DFT results

SrCoGa4 in Pmma | r2SCAN | 3d-projected electron count per Co site in the occupied bands 8.0 | normalized first moment of the occupied Co 3d projected density of states about EF -1.58 eV | 4s-projected electron count per Ga site in the occupied bands 1.2 | normalized first moment of the occupied Ga 4s projected density of states about EF -6.09 eV | 4p-projected electron count per Ga site in the occupied bands 2.2 | normalized first moment of the occupied Ga 4p projected density of states about EF -3.22 eV
YSeBr in Pmmn | r2SCAN+rVV10 | 4d-projected electron count per Y site in the occupied bands 1.7 | 4p-projected electron count per Se site in the occupied bands 4.7 | centre of gravity of the occupied Se 4p states with respect to the top of the valence band -1.48 eV | 4p-projected electron count per Br site in the occupied bands 5.4 | centre of gravity of the occupied Br 4p states with respect to the top of the valence band -2.19 eV
BaLaReN4 in P2_1/m | r2SCAN | 5p-projected electron count per Ba site in the occupied bands 6.0 | centre of gravity of the occupied Ba 5p states with respect to the top of the valence band -11.61 eV | 5d-projected electron count per La site in the occupied bands 1.4 | centre of gravity of the occupied La 5d states with respect to the top of the valence band -2.14 eV | 4f-projected electron count per La site in the occupied bands 0.2 | centre of gravity of the occupied La 4f states with respect to the top of the valence band -1.14 eV
La2ZnSb4 in P-4m2 | r2SCAN+rVV10 | 5d-projected electron count per La site in the occupied bands 2.2 | 4f-projected electron count per La site in the occupied bands 0.2 | normalized first moment of the occupied La 4f projected density of states about EF -1.34 eV | 3d-projected electron count per Zn site in the occupied bands 9.9 | normalized first moment of the occupied Zn 3d projected density of states about EF -7.58 eV | 5s-projected electron count per Sb site in the occupied bands 1.6